Si: the Si(001) surface with 1 Ge, 1 O, 1 Si and 3 H added, structure 759d6f | PBEsol | E − E_start -3.64 eV